{"compound": "HfTiO4", "space_group": "R-3m", "method": "r²SCAN", "mean electron mass [m_e]": 1.14}
{"compound": "MgZn4Se5", "space_group": "R3m", "method": "PBE", "mean electron mass [m_e]": 0.11}